Task: estimate the DFT-r2SCAN result for ScTeO3Cl in Pnma.
Answer: electrons per atom (filled shells, Sc 3d) 1.2, band centre from the valence band top (filled shells, Sc 3d) -2.51 eV, electrons per atom (filled shells, Te 5s) 1.3, band centre from the valence band top (filled shells, Te 5s) -7.65 eV, electrons per atom (filled shells, Te 5p) 1.9 and band centre from the valence band top (filled shells, Te 5p) -3.81 eV

Task: estimate the r²SCAN+rVV10 result for Zn(HSeO3)2·2H2O in P21/c.
Answer: electron effective mass 2.20 m_e

Q: What does DFT-HSE06 give for MgIn2Se4 in Fd-3m?
A: The theoretical least direct gap is 1.84 eV, the theoretical band gap with spin-orbit coupling is 1.73 eV and the theoretical least direct gap with spin-orbit coupling is 1.73 eV.

Q: What does DFT-r2SCAN give for Zn2AuTi3 in P4/mmm?
A: The magnetic moment is 0.0 μB/atom.

Task: estimate the DFT-r2SCAN result for Ga4In7 in P-6m2.
Answer: states at the Fermi level per eV per atom of its element (In 5s) 0.11, states at the Fermi level per eV per atom of its element (In 5p) 0.30, states at the Fermi level per eV per atom of its element (Ga 4s) 0.095 and states at the Fermi level per eV per atom of its element (Ga 4p) 0.27

Task: estimate the DFT-r2SCAN result for ZnPdCe in P-62m.
Answer: nearest neighbours (Pd–Zn) 2.65 Å and nearest neighbours (Ce–Pd) 2.99 Å

Task: estimate the r²SCAN+U+rVV10 result for PbV(OH)2F3 in P-1.
Answer: mean spins with what they induce (V) 2 μB

Task: estimate the DFT-r2SCAN result for Ag3BiF7 in Cm.
Answer: electron effective mass 17.00 m_e

Q: What does DFT-r2SCAN give for strontium selenate in Cmcm?
A: The electron effective mass is 0.59 m_e.

Q: What does r²SCAN+rVV10 give for NpSrAs2 in R-3m?
A: The states at Fermi level with spin-orbit coupling is 0.59 per eV per atom.

Q: What does DFT-r2SCAN give for potassium lutetium pyrophosphate in P21/c?
A: The mean Bader charge (K) is 0.91 e, the mean Bader charge (Lu) is 2.33 e, the mean Bader charge (P) is 3.88 e and the mean Bader charge (O) is -1.57 e.

Q: What does r²SCAN+rVV10 give for Y2SrSe4 in Cmcm?
A: The elastic constant (C11) is 116 GPa, the elastic constant (C12) is 38.1 GPa, the elastic constant (C13) is 32.6 GPa, the elastic constant (C22) is 90.0 GPa, the elastic constant (C23) is 46.3 GPa and the elastic constant (C33) is 91.1 GPa.

Task: estimate the DFT-r2SCAN result for TcFrF6 in R-3m.
Answer: electron effective mass 14.00 m_e

Task: estimate the DFT-r2SCAN result for Y5Rh4Pd in P4/mmm.
Answer: mean Bader charge (Y) 1.62 e, mean Bader charge (Rh) -1.65 e and mean Bader charge (Pd) -1.50 e

Q: What does r²SCAN+rVV10 give for HfP2O6Cl2 in P-3m1?
A: The hole mass (in the ab plane) is 9.4 m_e and the hole mass (along c) is 5.7 m_e.

Q: What does r²SCAN+rVV10 give for InAgSbSe4 in Imma?
A: The resistivity times mean free path along worst axis is 44.1 ×10⁻¹⁶ Ω m².

Q: What does DFT-r2SCAN give for K2SiO2S in P-1?
A: The volume is 20 Å³/atom.

Q: What does DFT-r2SCAN give for Sr2ZnF6 in P21/c?
A: The energy above hull is 50 meV/atom, the cohesive energy is 4.79 eV/atom and the density is 4.42 g/cm³.

Task: estimate the r²SCAN+U result for SrMoP2O8 in P-1.
Answer: elastic constant (C11) 101 GPa, elastic constant (C12) 35.2 GPa, elastic constant (C13) 31.4 GPa, elastic constant (C22) 103 GPa, elastic constant (C23) 41.0 GPa and elastic constant (C33) 97.7 GPa

Q: What does DFT-r2SCAN give for Fe5Si in C2/m?
A: The electrons per atom (filled shells, Fe 3d) is 6.8, the band centre from the Fermi level (filled shells, Fe 3d) is -2.58 eV, the electrons per atom (filled shells, Si 3p) is 3.2 and the band centre from the Fermi level (filled shells, Si 3p) is -4.70 eV.

Q: What does DFT-r2SCAN give for PtAu2F8 in P21/c?
A: The mean Bader basin volume (Pt) is 12.3 Å³, the mean Bader basin volume (Au) is 18.5 Å³ and the mean Bader basin volume (F) is 12.6 Å³.

Task: estimate the r²SCAN shifted to the HSE06 gap + spin-orbit coupling result for NaBiS2O8 in P21/m.
Answer: refractive index at long wavelengths 1.78, electronic permittivity 3.16, refractive index at 589 nm 1.81, birefringence at long wavelengths 0.063, birefringence at 589 nm 0.065 and Abbe number 33

Task: estimate the DFT-r2SCAN result for AlBiTeO6 in P-31c.
Answer: distance to the next valence band 1.10 eV

Q: What does DFT-r2SCAN give for Ca5In6 in Immm?
A: The colour CIELAB (L*) is 80, the colour CIELAB (a*) is 6, the colour CIELAB (b*) is 2 and the colour CIELAB (C*) is 6.